First-principles data

Compound; Symmetry; Case; measured; Method; Incompressibility [GPa]
MgFePdPt; Pmmm, No. 47; 1/1 SL; -; PET-OMat-S (machine-learned potential); 140
Mg2CrMoN4; P-3m1; 2 + 2 superlattice; -; PET-OMat-S (machine-learned potential); 231
Hf4Os2Al3In3; P-3m1, No. 164; 2/2 SL; -; PET-OMAD-S (machine-learned potential); 141
Mn6CoNi; P-6m2, No. 187; 1/1 SL; -; MACE-MPA-0 (machine-learned potential); 182
LaCuAuGaGe; P-4m2; 2 + 2 superlattice; -; DFT (PBEsol); 103
silver indium diselenide (AgInSe2); Pmn2_1, No. 31; -; AgInSe2 (chalcopyrite, I-42d): bulk modulus = 42 GPa; PET-OMat-S (machine-learned potential); 41
TaWRu4In2; P-3m1, No. 164; 3/3 SL; -; PET-OMat-S (machine-learned potential); 221
Ca2MgH6; P-3m1, No. 164; -; -; DFT (PBEsol); 55